Formula & Space group & System & Functional & Remark & Result \\
\hline
the gas-phase dissociative ionization e⁻ + HC3N → CHCC⁺ + N + 2 e⁻ & - & parent molecule: cyanoacetylene & CCSD(T)//ωB97X-D3(BJ) & - & 0 K thermochemical threshold energy 17.36 eV \\
diamond-cubic Ge & - & Hf substitutional (Hf$_{Ge}$), neutral, Hf relaxed off the site, like an interstitial beside a vacancy & GGA-PBEsol & rough, as its electronic state depends on the k-points & interatomic distance from Hf to each of its 3 nearest Ge among the neighbours of Hf and of its original site 2.65 Å; Hf–Ge distance (4th to 6th nearest Ge among the neighbors of Hf and of its initial site) 2.67 Å; Hf–Ge distance (7th to 9th nearest Ge among the neighbors of Hf and of its initial site) 2.98 Å; distance r(Hf–Ge) to the 10th nearest Ge (counting atoms neighbouring Hf or its site before relaxation) 4.29 Å \\
4H-SiC & P6$_{3}$mc & C vacancy next to a F-on-C substitution (V$_{C}$–F$_{C}$), 4H polytype, charge +2, spin 1/2, on the quasi-cubic site of C and the quasi-cubic site of C, about C1 symmetry, nucleus: F with 2 Si at 1.88 to 1.90 Å, part of the defect, 3.73 Å from the atom with the most spin & DD-PBE0 on HSE06 geometries & rough, as it's sensitive to the k-mesh & isotropic part of the fluorine-19 hyperfine coupling -31.6 MHz; ¹⁹F dipolar hyperfine coupling T (A∥ = A$_{iso}$ + 2T) 1.48 MHz \\
InGaZnO4 & P2/m & S on O's site, Ga and Zn ordered in rows, charge +1, spin 1/2, on the O site with 2 Ga and 2 Zn at a mean 2.03 Å, about Cs symmetry, nucleus: In with 6 O at 2.12 to 2.26 Å, 3.38 Å from the atom with the most spin & HSE06 hybrid DFT & this charge is never the stable one; the isotropic part lacks core polarization & principal ¹¹⁵In hyperfine coupling constant of smallest magnitude -23.9 MHz; intermediate-magnitude principal value of the ¹¹⁵In hyperfine tensor -24.2 MHz; principal ¹¹⁵In hyperfine coupling constant of largest magnitude -25.8 MHz \\
InAs (F-43m) with Cd on 6.25% of the In sites (1.1×10²¹ cm⁻³) & - & periodic array of neutral dopants, at the undoped r2SCAN+rVV10 lattice, no spin-orbit coupling & LAK on r2SCAN geometries & not checked against measurements & carrier group velocity at the Fermi surface divided by that of the pristine host band, corrected for the array's zone folding 0.99; unfolded spectral weight at the Fermi level 86 %; Cd character of the band at the Fermi surface 4.7 %; fraction of the band on the replaced host atom prior to doping, at the Fermi surface 1.7 % \\
MoO2Cl2 adsorbed on Si(100)-(2×1), with one Cl on each dimer atom & - & coverage 0.85 per nm², reacted: MoO2Cl3 (with Cl from the surface, on Si) & rev-vdW-DF2//r2SCAN+rVV10 & not checked against measurements; other products may be lower & reactive adsorption energy E$_{ads}$ vs. gas-phase adsorbate (more negative = stronger binding) -0.39 eV \\
zinc blende Al0.67Sc0.33N with compensating vacancies on 2.08% of the cation sites and compensating vacancies on 2.08% of the N sites & - & stress-free, one quasi-random Al31Sc16N47 cell & r2SCAN+rVV10 & - & Bader charge of Al (average) 2.48 e; Bader charge of Sc (average) 1.87 e; Bader charge of N (average) -2.27 e \\
the gas-phase dissociative ionization e⁻ + PI → P⁺ + I + 2 e⁻ & - & - & r2SCAN-D4//ωB97X-D3(BJ) & not checked against measurements & 0 K thermochemical threshold energy 12.96 eV \\
the gas-phase reaction Ti(C5Me5)(OMe)3 → Ti(OMe)3 + C5Me5 & - & - & ωB97M(2)//PBE0-D3(BJ) & not checked against measurements & bond dissociation enthalpy at 298 K 310.4 kJ mol⁻¹ \\
Al & Fm-3m & interstitial H, most stable site, H next to 4 Al & r2SCAN meta-GGA & - & smallest ħω of the three localized H modes in a rigid host lattice 118 meV; H vibrational energy ħω (middle of three modes, frozen host lattice) 118 meV; highest vibrational mode energy ħω of H (host atoms fixed) 118 meV \\
gas-phase reaction MoMeCl5 → MoCl5 + Me & - & - & a collision-limit estimate on ωB97M(2)//PBE0-D3(BJ) & not checked against measurements & log10(k∞,max/s⁻¹) at 200 °C 11.5; log10(k∞,max/s⁻¹) at 300 °C 12.6 \\
gaseous WO & - & - & PBE0-D3(BJ) & spin-orbit coupling is treated only roughly; a ground state's spin is unsure & total dipole moment 2.10 D; highest occupied molecular orbital (HOMO) energy -5.72 eV; calculated H-L gap 3.05 eV; ZPE 6.7 kJ mol⁻¹; standard molar entropy at 298 K 235 J/(mol K); harmonic wavenumber of the strongest infrared band 1126 cm-1 \\
the gas-phase dissociative electron attachment e⁻ + AlH2(SH) → AlH(SH)⁻ + H & - & - & r2SCAN-D4//ωB97X-D3(BJ) & not checked against measurements & 0 K thermochemical threshold energy 2.03 eV \\
orthorhombic HfO$_{2}$(100)/amorphous Al$_{2}$O$_{3}$ stack & - & O atom (bonded to 1 Al at 1.75 Å and 2 Hf at 2.10 to 2.13 Å; at the interface) in a stack & HSE06 ΔSCF & atoms' shifts narrowly missed their lab check; one small model of the interface & ΔBE(O 1s) vs. the o-HfO$_{2}$ interior mean -0.09 eV \\
additional CO on Mo(110) already covered with 7.1 CO/nm² & - & 1.12 nm² cell & rev-vdW-DF2 & this method missed its lab check on clean surfaces & adsorption energy ΔE$_{ads}$ (exothermic negative) -1.62 eV; ΔE$_{ads}$ relative to the clean surface (positive = weaker adsorption) 0.35 eV \\
gas-phase reaction WO2I2 → WO2I + I & - & - & a collision-limit estimate on PBE0-D3(BJ) with Lindemann falloff & not checked against measurements & decadic logarithm of the maximum rate coefficient in s⁻¹ at 300 °C in 100 Pa of N$_{2}$ -12.8 \\
*SiH$_{2}$F → *SiH$_{2}$ + *F on C54-TiSi$_{2}$(111) (Si-terminated) & - & - & harmonic transition-state theory on rev-vdW-DF2 & this method missed its lab check on barriers & log10 of the rate constant of the forward reaction in s⁻¹ at 200 °C 9.8; log10 of the rate constant of the forward reaction in s⁻¹ at 300 °C 10.3; log10 of the rate constant of the forward reaction in s⁻¹ at 400 °C 10.7; log10(k$_{rev}$/s⁻¹) at 300 °C, per site at unit coverages 10.4 \\
the Si-terminated fluorite NiSi2(111) / 8 N atoms per nm² / Si-terminated fluorite NiSi2(111) junction & - & listed from the bottom up, close-packed rows parallel, the two leads twinned & r2SCAN meta-GGA & an idealized interface; a lower structure may exist & mean Bader charge of the interlayer's N atoms -2.37 e; minimum N–Si separation 1.71 Å; minimum N–Ni separation 2.74 Å \\
clean W(110) & - & reaction C2H3O2* → CH3* + CO2 at a full inhibitor layer of acetic acid (bound by AcOH → C2H3O2* + ½ H2; 7.4 per nm²), 1.48 nm² cell & r2SCAN+rVV10 & this method missed its lab check on layers' densities and losses; a higher saddle may lie on the way & ΔE‡ 3.26 eV \\
gaseous HfF4(AsH3) & - & name: (arsine)tetrafluorohafnium & ωB97X-D3(BJ) & - & zero-point vibrational energy 0.887 eV \\
bare Ru(0001) & - & full inhibitor layer of FC6H4NH2 (bound by FC6H4NH2 → C6H5NF* + ½ H2), 1.57 nm² cell, 2.5 molecules per nm² & optB88-vdW//r2SCAN+rVV10 & r2SCAN+rVV10 missed its lab check on layers' densities and losses & reaction energy per molecule, averaged over the layer -1.71 eV; reaction energy of putting back the most weakly held molecule -0.86 eV \\
SnTaS$_{2}$ & P6$_{3}$/mmc & r2SCAN structure & r2SCAN meta-GGA & - & average Fermi velocity 9.49 ×10⁵ m/s \\
adsorbed PH$_{2}$ on Al/Ni-terminated NiAl(110) & - & - & RPBE//rev-vdW-DF2 & the same calculation in rev-vdW-DF2 missed its lab check & formation energy ΔE$_{f}$ with respect to gaseous PH$_{3}$ and H$_{2}$ -0.47 eV \\
clean Cu(111) & - & reaction Hf(OiPr)4 → Hf(OiPr)3* + OiPr* (Hf(OiPr)4 = tetraisopropoxohafnium), 1.48 nm² cell, gas at 10 Pa & transition-state theory on rev-vdW-DF2//r2SCAN+rVV10 & this method missed its lab check on sticking probabilities; the product can fall back, so it assumes a further step that takes 1 s & log10(net TOF / s⁻¹) at 150 °C, without competing reactions -3.4; log10(net TOF / s⁻¹) at 250 °C, without competing reactions -5.2; log10(net TOF / s⁻¹) at 350 °C, without competing reactions -6.9; log10(net TOF / s⁻¹) at 450 °C, without competing reactions -8.0 \\
hydroxylated monoclinic-phase ZrO$_{2}$ ($\bar{1}$11), bridging OH site density 4.5 per nm² & - & reaction O-H* + O-Hf(NMe2)3* → (O)2Hf(NMe2)2* + HNMe2 (later ligand exchange; following O-H* + Hf(NMe2)4 → O-Hf(NMe2)3* + HNMe2; the grafted Hf is bonded to two O of the surface), 1.33 nm² cell & r2SCAN+rVV10 & not checked against measurements & energy of reaction to the separated products, best of the sites examined 0.97 eV \\
pristine (100) surface of TiN & - & bis(ethylcyclopentadienyl)ruthenium adsorbed on a full inhibitor layer of trimethoxy(phenyl)silane (bound by SiPh(OMe)3 → SiC8H11O2* + CH3O*; 1.1 per nm²), less one molecule per cell,, 1.78 nm² cell & transition-state theory on optB88-vdW//r2SCAN+rVV10 & not checked against measurements; with estimated vibrations & Arrhenius activation energy for molecular desorption (250 °C) 1.24 eV; decadic logarithm of the molecular desorption rate constant in s⁻¹ at 150 °C 3.4; decadic logarithm of the molecular desorption rate constant in s⁻¹ at 250 °C 6.3; decadic logarithm of the molecular desorption rate constant in s⁻¹ at 350 °C 8.2 \\
amorphous In-Ga-Zn-O (In:Ga:Zn = 2:1:3) & - & O atom (bonded to 2 In and 2 Zn; 3.52 Å from the defect) at an O vacancy (charge 0; the missing O was bonded to 2 In and 2 Zn; nearest metals Zn at 1.6 Å, In at 1.7 Å, In at 2.4 Å, Zn at 2.4 Å and Zn at 3.7 Å) & r2SCAN meta-GGA & not checked against measurements; a learned potential made the glass; with the core hole its sign may differ & O 1s BE shift (initial state only) vs. mean O BE of the defect-free film -0.47 eV; O 1s binding energy shift in the initial-state approximation, relative to the same atom without the defect -0.36 eV \\
A-type La$_{2}$O$_{3}$ & - & O vacancy (V$_{O}$), in its lowest form at each charge & r2SCAN meta-GGA & the supercell may bias an open shell's anisotropy; not checked against measurements & lowest principal value of the elastic dipole tensor for q = +1, E$_{F}$ = E$_{VBM}$ (positive = expansive) 2.9 eV; intermediate principal double-force moment of the defect (elastic dipole, positive = expansive), charge +1, Fermi level at the top of the valence band 3.8 eV; highest elastic dipole principal value for the defect with charge +1, Fermi level at the top of the valence band (expansion positive) 3.8 eV \\
F⁺ fragment ion production via e⁻ + TaO$_{2}$F → TaO$_{2}$ + F⁺ + 2e⁻ in the gas phase & - & - & PBE0-D3(BJ)//ωB97X-D3(BJ) & not checked against measurements & 0 K thermochemical threshold energy 23.25 eV \\
zinc blende AlP & F$\bar{4}$3m & H-on-P substitution (H$_{P}$) & HSE06 hybrid DFT & a charge may not be stable & acceptor ionization energy (0/−) 2.21 eV; transition level ε(0/−) measured down from the CBM 0.08 eV \\
amorphous Ga$_{2}$O$_{3}$ & - & Ga atom (with a share of the trapped electrons; neighbours O at 1.88, 1.91 and 1.95 Å; nearest metal Ga at 2.51 Å; 3.58 Å from the defect) at interstitial H (charge -1; as a hydroxyl; nearest metals Ga at 2.4 Å, Ga at 2.6 Å, Ga at 2.7 Å, Ga at 2.8 Å and Ga at 2.9 Å) & LAK ΔSCF on r2SCAN geometries & not checked against measurements; a learned potential made the glass; metals trap two of the electrons, and in HSE06 such forms are almost never as stable as charge +1; includes a lasting rearrangement of the glass; without the cell's charged background, about 0.2 eV higher per unit of positive charge & Ga 2p core-level binding energy shift relative to the Ga average in the defect-free film -0.24 eV \\
monoclinic HfO2 & P21/c & B on Hf's site, net spin 2 μB at charge +1 and 1 μB at charge 0 & DD-r2SCAN & it has rearranged away from the named sites; the same atoms are lower as another defect; from an extrapolated curve; such values missed their lab check & reorganisation energy λ for q = +1, starting at the q = 0 equilibrium geometry 1.22 eV; Huang–Rhys factor S for relaxation in charge state +1 from the geometry of charge state 0 39 \\